DFT results

## ordered Li2TlAlSe0.5S3.5 (P1)
SevenNet-0 (machine-learned potential) results
mixing enthalpy with respect to I-4 Li2TlAlSe4 and I-4 Li2TlAlS4: 0.012 meV atom⁻¹

## Li4Tl2Al2Se3S5 (P1)
B1WC results
remark: doubtful: it includes the strain energy of another functional's geometry
mixing enthalpy with respect to I-4 Li2TlAlSe4 and I-4 Li2TlAlS4: 3.053 meV atom⁻¹